[rev-vdW-DF2//r2SCAN+rVV10] mono-H-terminated Ge(111), one H per top-layer Ge, etch step (*Ge)SiCl3 + Cl(g) → *Ge• + SiCl4(g) (Cl• breaking the last Si-Ge back bond, from the Si side), 1.25 nm² surface cell (remark: not checked against measurements; its electronic state is in doubt): E_des(product) = 0.26 eV
[r2SCAN] amorphous indium gallium zinc oxide with an atomic ratio of In:Ga:Zn = 1:2:1, Ga atom (bonded to 4 O at 1.81 to 1.88 Å) (the highest in coupling of 3 such), melt-quench model no. 6, without defects (remark: such values missed their lab check; a learned potential made the glass): NQCC C_Q for Ga-71 = 21.0 MHz, EFG tensor asymmetry = 0.08
[B2GP-PLYP-D3(BJ)//ωB97X-D3(BJ)] the gas-phase dissociative electron attachment e⁻ + Mo(PMe3)2 → Mo(PMe3)⁻ (as loosely held pieces) + PMe3 (remark: not checked against measurements): thermochemical threshold Eth(0 K) = 0.99 eV
[r2SCAN] orthorhombic hafnium(IV) oxide [Pca21], (Zr_Hf–H_i) defect complex, charge +1, C1 symmetry, local vibrational mode: the highest of 3, mainly a stretch of O-H: H→D isotope shift of the defect's harmonic vibrational frequency = -973.3 cm-1, ratio of harmonic wavenumbers before and after replacing the H atom in the defect with deuterium = 1.375, harmonic isotopic shift on replacing ¹⁶O with ¹⁸O at a site 0.97 Å from the defect's H = -11.1 cm-1
[r2SCAN] NiSi [Pnma], As-C pair (As on Si's site and C off-centre on a vacant Ni site), MnP type structure, 96-site supercell, 3.41 Å apart, on lattice sites 3.93 Å apart, sharing 1 host neighbour, C beside 4 Si and 1 Ni: relaxation volume change ΔV_rel on pairing = 0.0 Å^3, maximum displacement d_max of the host atoms = 0.69 angstrom, Bader charge on As = -0.11 e, shortest As-Ni interatomic distance = 2.29 angstrom, As off-site displacement = 0.04 angstrom, Bader charge on C = -2.53 e
[HSE06 ΔSCF on r2SCAN geometries] amorphous indium gallium zinc oxide with an atomic ratio of In:Ga:Zn = 1:1:2, metal atom (of those within 4 Å) whose 1s level changes most at an O vacancy (charge +2) (remark: not checked against measurements; a learned potential made the glass; most sites include a lasting rearrangement of the glass): In 3d ΔBE spread (1σ over the 7 selected sites that are In) = 0.46 eV
[ωB97M-V//ωB97X-D3(BJ)] gaseous V(NtBu)I3, name: (tert-butylimido)triiodovanadium (remark: not checked against measurements; far from the other functionals; the double hybrid and the other functionals disagree): EA_adiab = 3.46 eV
[RPBE//rev-vdW-DF2] SiCl4 adsorbate on the Co/Si-terminated CoSi(100) slab with a pre-existing Si adlayer of 13.7 atoms nm⁻², surface cell area 1.17 nm² (remark: the same calculation in rev-vdW-DF2 missed its lab check on clean surfaces; it binds differently on the clean surface): change in adsorbate binding energy from the clean surface (positive = weakened, negative = strengthened) = -0.02 eV
[r2SCAN-D4/SMD//B3LYP-D4] the aqueous cleavage of the Si-N bond of Si(NHSiH3)(NH2)2-NHSiH3 (a cluster model of silicon nitride) by H2PO4⁻, 3 further explicit waters, etchant at 1 mol/L, associative path (remark: this method missed its lab check): reactant-complex free energy at 25 °C, referenced to the free reactants = 2.3 kJ mol⁻¹, ΔG of TS1 for Si-O bond formation at 25 °C with respect to the separate reactants = 28.6 kJ mol⁻¹, relative free energy ΔG of the adduct IM1 at 25 °C (separated reactants taken as zero) = -23.5 kJ mol⁻¹, Gibbs free energy change from the isolated reactants to the second transition state (hydrogen transfer) at 25 °C = -11.0 kJ mol⁻¹, ΔG of the second intermediate vs. separated reactants (adduct, 25 °C) = -5.4 kJ mol⁻¹, Gibbs free energy of the third intermediate (adduct) relative to the separated reactants at 25 °C = -7.1 kJ mol⁻¹
[r2SCAN+rVV10//rev-vdW-DF2] Sc(N(CH3)2)3 adsorbed on Al/Sc-terminated Al3Sc(111) precovered with 3.4 CH3CH(CH2)CH3 per nm², surface cell area 2.03 nm² (remark: a rough estimate, and no saddle; the path's top lies elsewhere): E_pen through the adlayer (relative to the gas phase) = 0.42 eV
[r2SCAN+rVV10] β-Si3N4(0001) with NH2 and NH coverages of 6.0 and 6.0 nm⁻², band of the free N-H stretch of hydrogen-bonded NH2 bonded to Hf and Si (one mode per cell) at the reacting site after the step N-H* + HfBr4 → N-HfBr3* + HBr, cell area 1.5 nm² (remark: the product may have lower forms): mean length of the bonds involved in the stretch = 1.021 angstrom, axial component of the bond's Cartesian interatomic force constant = 38.7 eV/Å²
[r2SCAN] a regular Ga-O bond near the interface of SiO2 on the polar faces of GaN, 0.0 Å into the GaN from interface 1, the Ga face, (0001), of GaN against SiO2, total charge 0, reaction: Ga-O + H2 → Ga-H + H-O (remark: one path at one site in one model; an end point may not be fully relaxed; only H's modes are counted; not checked against measurements): zero-point energy correction to the forward activation energy, with hydrogen = 0.036 eV, zero-point correction to the forward migration or reaction barrier for ²H = 0.026 eV, ZPE(transition state) − ZPE(final state) for hydrogen = -0.096 eV, ΔZPE of the reverse barrier with deuterium = -0.068 eV, reaction-energy shift from zero-point motion for ¹H = 0.132 eV, ΔE_ZPE (reaction, D) = 0.093 eV
[HSE06] N vacancy near the interface of SiO2 on Si3N4 (model 2), z = 0.0 Å into amorphous Si3N4, with z = 0 at interface 1 (remark: one site in one model; this method missed its lab check): (0/-1) charge transition level above the a-Si3N4 VBM = 2.75 eV
[rev-vdW-DF2] PF3 adsorbed on Ru/Si-terminated CsCl-type RuSi(110) precovered with 6.2 P per nm², surface cell area 0.97 nm² (remark: this method missed its lab check on clean surfaces): adsorption energy (negative values indicate binding) = -0.78 eV, change in adsorbate binding energy from the clean surface (positive = weakened, negative = strengthened) = 0.77 eV
[harmonic transition-state theory on optB88-vdW//rev-vdW-DF2] the reaction Ni(CH2CHCH2)2* → Ni(CH2CHCH2)(CH2CHCH)* + H* on Ni-terminated δ-Ni2Si(100) (axes b < a < c) precovered with 4.8 I per nm², 1.05 nm² cell (remark: the same calculation in rev-vdW-DF2 missed its lab check on clean surfaces' barriers; close to its periodic image, so may depend on the cell's size; may be too fast, as any rise to the separated fragments isn't counted): base-10 logarithm of the forward reaction rate constant in s⁻¹ at 200 °C = 2.2, base-10 logarithm of the forward reaction rate constant in s⁻¹ at 300 °C = 3.9, base-10 logarithm of the forward reaction rate constant in s⁻¹ at 400 °C = 5.2
[r2SCAN on HSE06 geometries] wurtzite aluminium nitride, (Ca_Al–Y_Al) defect complex, charge +1, spin 1, about Cs symmetry, nucleus: Y with 5 N at 2.13 to 2.96 Å, part of the defect, 4.67 Å from the atom with the most spin (remark: the isotropic part lacks core polarization): isotropic HFCC of ⁸⁹Y = 0.19 MHz, axial component b of the ⁸⁹Y hyperfine tensor (where A∥ = a + 2b) = -0.21 MHz